Computed values

Q: What does r²SCAN give for an In atom (bonded to 4 O; to 5 O without the defect; 2.31 Å from the defect) at an O vacancy (charge +2; the missing O was bonded to 3 In and 1 Zn; nearest metals Zn at 2.1 Å, In at 2.3 Å, In at 2.4 Å, In at 2.6 Å and Ga at 3.8 Å) in amorphous phase of In-Ga-Zn-O with 3:1:1 cation stoichiometry (remark: such values missed their lab check, which had only other elements; a learned potential made the glass)?
A: The ¹¹⁵In quadrupolar coupling constant C_Q is -210 MHz and the quadrupolar asymmetry parameter η$_Q$ is 0.54.

Q: What does LAK on r2SCAN geometries give for an In atom (with a share of the trapped electrons; neighbours O at 2.08, 2.12 and 2.17 Å; nearest metal Ga at 2.51 Å; 5.37 Å from the defect) at an O vacancy holding one H (charge -1; as H on metal; the missing O was bonded to 3 Ga; nearest metals Ga at 1.6 Å, Ga at 2.1 Å, Ga at 2.9 Å, In at 3.1 Å and In at 3.4 Å) in a-In-Ga-O (cation ratio In:Ga = 1:2) (remark: such values missed their lab check, which had only other elements; a learned potential made the glass; metals trap two of the electrons, and in HSE06 such forms are almost never as stable as charge +1; includes a lasting rearrangement of the glass)?
A: The ¹¹⁵In quadrupolar coupling constant C_Q is -425 MHz and the quadrupolar asymmetry parameter η$_Q$ is 0.59.

Q: What does HSE06 on r2SCAN geometries give for an In atom (bonded to 5 O at 2.04 to 2.19 Å) in amorphous phase of In-Ga-Zn-O with 10:1:1 cation stoichiometry (pristine structure from quench run 5) (remark: such values missed their lab check, which had only other elements; a learned potential made the glass)?
A: The ¹¹⁵In quadrupolar coupling constant C_Q is -170 MHz.

Task: estimate the r²SCAN result for an In atom (bonded to 4 O at 2.02 to 2.08 Å) in amorphous phase of In-Ga-Zn-O with 2:3:1 cation stoichiometry (pristine structure from quench run 7) (remark: such values missed their lab check, which had only other elements; a learned potential made the glass; the sign means little, as η is near 1).
Answer: ¹¹⁵In quadrupolar coupling constant C_Q -115 MHz and quadrupolar asymmetry parameter η$_Q$ 0.93

Task: estimate the HSE06 on r2SCAN geometries result for an In atom (bonded to 6 O at 2.16 to 2.24 Å) in amorphous In-Ga oxide (In:Ga = 2:1) (defect-free, quenched sample 3) (remark: such values missed their lab check, which had only other elements; a learned potential made the glass).
Answer: ¹¹⁵In quadrupolar coupling constant C_Q -66 MHz

Q: What does r²SCAN give for an In atom (bonded to 5 O at 2.09 to 2.16 Å) (the higher in coupling of 2 such) in amorphous In-Zn oxide (In:Zn = 5:1) (defect-free, quenched sample 4) (remark: such values missed their lab check, which had only other elements; a learned potential made the glass)?
A: The ¹¹⁵In quadrupolar coupling constant C_Q is 218 MHz and the quadrupolar asymmetry parameter η$_Q$ is 0.70.

Q: What does HSE06 on r2SCAN geometries give for an In atom (bonded to 5 O at 2.03 to 2.23 Å) in a-In-Zn-O (cation ratio In:Zn = 2:1) (pristine structure from quench run 5) (remark: such values missed their lab check, which had only other elements; a learned potential made the glass)?
A: The ¹¹⁵In quadrupolar coupling constant C_Q is -238 MHz.

Task: estimate the r²SCAN result for an In atom (bonded to 5 O at 2.03 to 2.57 Å) in amorphous In-Ga-Zn oxide (In:Ga:Zn = 2:1:3) (defect-free, quenched sample 6) (remark: such values missed their lab check, which had only other elements; a learned potential made the glass).
Answer: ¹¹⁵In quadrupolar coupling constant C_Q -277 MHz and quadrupolar asymmetry parameter η$_Q$ 0.42

Q: What does LAK on r2SCAN geometries give for an In atom (bonded to 4 O and 1 H; to 5 O without the defect; 1.90 Å from the defect) at an O vacancy holding one H (charge +1; as H on metal; the missing O was bonded to 1 In, 1 Ga and 2 Zn; nearest metals In at 2.0 Å, Zn at 2.1 Å, Zn at 2.3 Å, Ga at 2.5 Å and In at 3.6 Å) in amorphous In-Ga-Zn oxide (In:Ga:Zn = 3:2:1) (remark: such values missed their lab check, which had only other elements; a learned potential made the glass; includes a lasting rearrangement of the glass)?
A: The ¹¹⁵In quadrupolar coupling constant C_Q is -112 MHz.

Task: estimate the r²SCAN result for an In atom (bonded to 6 O at 2.11 to 2.41 Å) in a-In-Zn-O (cation ratio In:Zn = 1:2) (pristine structure from quench run 4) (remark: such values missed their lab check, which had only other elements; a learned potential made the glass; the sign means little, as η is near 1).
Answer: ¹¹⁵In quadrupolar coupling constant C_Q 186 MHz and quadrupolar asymmetry parameter η$_Q$ 0.92

Task: estimate the r²SCAN result for an In atom (bonded to 6 O; to 5 O without the defect; 2.97 Å from the defect) at interstitial H (charge +1; as a hydroxyl; nearest metals Ga at 2.7 Å, Ga at 2.7 Å, In at 2.8 Å, In at 2.8 Å and In at 3.0 Å) in amorphous phase of In-Ga-Zn-O with 4:1:1 cation stoichiometry (remark: such values missed their lab check, which had only other elements; a learned potential made the glass).
Answer: ¹¹⁵In quadrupolar coupling constant C_Q -208 MHz and quadrupolar asymmetry parameter η$_Q$ 0.60

Q: What does HSE06 on r2SCAN geometries give for an In atom (bonded to 5 O; 3.96 Å from the defect) at an O vacancy (charge +2; the missing O was bonded to 3 In and 1 Ga; nearest metals In at 1.9 Å, In at 2.2 Å, Ga at 2.4 Å, In at 2.6 Å and In at 3.3 Å) in amorphous In-Ga oxide (In:Ga = 3:1) (remark: such values missed their lab check, which had only other elements; a learned potential made the glass)?
A: The ¹¹⁵In quadrupolar coupling constant C_Q is 202 MHz.

Q: What does HSE06 on r2SCAN geometries give for an In atom (bonded to 5 O; 2.66 Å from the defect) at interstitial H (charge -1; as a hydroxyl; nearest metals In at 2.6 Å, In at 2.7 Å, In at 2.8 Å, In at 2.8 Å and In at 2.9 Å) in amorphous form of In$_2$O$_3$ (remark: such values missed their lab check, which had only other elements; a learned potential made the glass; metals trap two of the electrons, and in HSE06 such forms are almost never as stable as charge +1; includes a lasting rearrangement of the glass; the sign means little, as η is near 1)?
A: The ¹¹⁵In quadrupolar coupling constant C_Q is 351 MHz.

Q: What does r²SCAN give for an In atom (bonded to 6 O; 3.73 Å from the defect) at an O vacancy holding one H (charge -1; as H on metal; the missing O was bonded to 1 In, 1 Ga and 1 Zn; nearest metals Ga at 1.5 Å, Zn at 1.9 Å, In at 2.0 Å, Zn at 3.4 Å and Zn at 3.7 Å) in amorphous phase of In-Ga-Zn-O with 2:1:2 cation stoichiometry (remark: such values missed their lab check, which had only other elements; a learned potential made the glass; it may ionize in a larger cell; metals trap two of the electrons, and in HSE06 such forms are almost never as stable as charge +1)?
A: The ¹¹⁵In quadrupolar coupling constant C_Q is 180 MHz and the quadrupolar asymmetry parameter η$_Q$ is 0.73.

Task: estimate the r²SCAN result for an In atom (bonded to 7 O; 3.81 Å from the defect) at an O vacancy holding one H (charge -1; as H on metal; the missing O was bonded to 4 In; nearest metals In at 1.8 Å, In at 1.9 Å, In at 2.1 Å, In at 2.8 Å and Ga at 3.7 Å) in amorphous phase of In-Ga-Zn-O with 5:1:3 cation stoichiometry (remark: such values missed their lab check, which had only other elements; a learned potential made the glass; it may ionize in a larger cell; metals trap two of the electrons, and in HSE06 such forms are almost never as stable as charge +1).
Answer: ¹¹⁵In quadrupolar coupling constant C_Q -224 MHz and quadrupolar asymmetry parameter η$_Q$ 0.10

Q: What does HSE06 on r2SCAN geometries give for an In atom (bonded to 4 O; to 5 O without the defect; 2.69 Å from the defect) at an O vacancy holding two H (charge +2; as one H on metal and a hydroxyl; the missing O was bonded to 3 In and 1 Ga; nearest metals In at 2.0 Å, In at 2.2 Å, Ga at 2.4 Å, In at 2.8 Å and In at 3.8 Å) in a-In-Ga-O (cation ratio In:Ga = 1:1) (remark: such values missed their lab check, which had only other elements; a learned potential made the glass)?
A: The ¹¹⁵In quadrupolar coupling constant C_Q is 329 MHz.

Q: What does r²SCAN give for an In atom (neighbours O at 2.07, 2.14, 2.14 and 2.21 Å; H at 1.84 Å; nearest metal Ga at 2.98 Å; 1.84 Å from the defect) at interstitial H (charge -1; as H on metal; nearest metals In at 1.8 Å, In at 2.3 Å, Ga at 2.4 Å, Ga at 2.7 Å and Ga at 3.1 Å) in amorphous phase of In-Ga-Zn-O with 1:3:2 cation stoichiometry (remark: such values missed their lab check, which had only other elements; a learned potential made the glass; usually not the lowest form at this charge; includes a lasting rearrangement of the glass)?
A: The ¹¹⁵In quadrupolar coupling constant C_Q is 181 MHz and the quadrupolar asymmetry parameter η$_Q$ is 0.68.

Q: What does r²SCAN give for an In atom (bonded to 6 O; 2.33 Å from the defect) at an O vacancy (charge +2; the missing O was bonded to 4 In; nearest metals In at 2.2 Å, In at 2.3 Å, In at 2.4 Å, In at 2.8 Å and Zn at 3.2 Å) in a-In-Zn-O (cation ratio In:Zn = 1:1) (remark: such values missed their lab check, which had only other elements; a learned potential made the glass)?
A: The ¹¹⁵In quadrupolar coupling constant C_Q is -210 MHz and the quadrupolar asymmetry parameter η$_Q$ is 0.69.